Calculated properties

| compound | system | theory | remark | result |
|---|---|---|---|---|
| Al2O3(0001) (α phase, hydroxylated, terminal OH: 5.1 nm⁻², bridging OH: 5.1 nm⁻²) | C atom (in C9H17N2Zr; bonded to 3 H and N; one of 4 alike) of the adsorbed product of the step O-H* + ZrCp(NMe2)3 → O-Zr(C5H5)(NMe2)2* + HNMe2, coverage 0.73 per nm² | r²SCAN+rVV10 | the product may have lower forms | smallest bond length d(C–H) 1.09 Å; longest C–H bond length 1.10 Å; C–N bond length 1.45 Å; height z (z = 0 at the top heavy atom of the adsorbate-free surface) 3.5 Å |
| W(110)-(2×1) with 0.5 ML of O in threefold hollow sites | C atom (in C2H6N; bonded to 3 H and N; one of 2 alike) of the adsorbed product of the step Hf(NMe2)4 → Hf(NMe2)3* + NMe2*, coverage 0.88 per nm² | r²SCAN+rVV10 | the product may have lower forms | smallest bond length d(C–H) 1.09 Å; longest C–H bond length 1.10 Å; C–N bond length 1.48 Å; height z (z = 0 at the top heavy atom of the adsorbate-free surface) 1.7 Å |
| pristine C54 TiSi2(001) | C atom (bonded to 3 H and N; C-N 1.47 Å; one of 4 alike) of intact adsorbed Sn(NMe2)4, coverage 0.64 per nm² | r²SCAN+rVV10 | the thin slab distorts; the surface is metastable, as it has a lower form; partly dissociated, with a bond stretched by over 18%; at best metastable, as a reacted form is lower | smallest bond length d(C–H) 1.09 Å; longest C–H bond length 1.10 Å; height z (z = 0 at the top heavy atom of the adsorbate-free surface) 3.0 Å |
| clean InAs(110) slab | C atom (in C6H18HfN3; bonded to 3 H and N; one of 6 alike) of the adsorbed product of the step Hf(NMe2)4 → Hf(NMe2)3* + NMe2*, coverage 0.64 per nm² | r²SCAN+rVV10 | the product may have lower forms | smallest bond length d(C–H) 1.09 Å; longest C–H bond length 1.10 Å; C–N bond length 1.45 Å; height z (z = 0 at the top heavy atom of the adsorbate-free surface) 3.0 Å |
| hydroxylated monoclinic HfO2(001), with 7.6 bridging OH per nm² | C atom (bonded to 3 H and N; one of 8 alike) of intact adsorbed Hf(NMe2)4, coverage 0.95 per nm² | r²SCAN+rVV10 | at best metastable, as a reacted form is lower | smallest bond length d(C–H) 1.09 Å; longest C–H bond length 1.10 Å; C–N bond length 1.45 Å; height z (z = 0 at the top heavy atom of the adsorbate-free surface) 3.1 Å |
| bare Ge(100), with buckled dimers (p(2×2)) | C atom (in C2H6N; bonded to 3 H and N; one of 2 alike) of the adsorbed product of the step Sn(NMe2)4 → Sn(NMe2)3* + NMe2*, coverage 0.78 per nm² | r²SCAN+rVV10 | the product may have lower forms | smallest bond length d(C–H) 1.09 Å; longest C–H bond length 1.10 Å; C–N bond length 1.45 Å; height z (z = 0 at the top heavy atom of the adsorbate-free surface) 1.4 Å |
| hydroxylated hexagonal La2O3(0001) with a surface OH concentration of 10.0 × 10¹⁴ cm⁻² | C atom (in C12H29N3Ta; bonded to 3 H and C; one of 7 alike) of the adsorbed product of the step O-H* + Ta(NtBu)(NEt2)3 → O-Ta(NtBu)(NEt2)2* + HNEt2, coverage 0.83 per nm² | r²SCAN+rVV10 | one of several forms of this termination; the surface is metastable, as it has a lower form; the product may have lower forms | smallest bond length d(C–H) 1.09 Å; longest C–H bond length 1.10 Å; C-C bond distance 1.54 Å; height z (z = 0 at the top heavy atom of the adsorbate-free surface) 2.5 Å |